isolated Mo adatom at a close-packed step edge of Ta(110) | transition-state theory on PBEsol (remark: the same calculation in r2SCAN+rVV10 missed its lab check on barriers; the prefactor is assumed, and may be tenfold off) | rate per path of descending the step by exchange (25 °C) 2.3e+06 s⁻¹ | rate per path of descending the step by exchange (100 °C) 3.6e+07 s⁻¹ | rate per path of descending the step by exchange (250 °C) 8.6e+08 s⁻¹ | rate per path of descending the step by exchange (400 °C) 5e+09 s⁻¹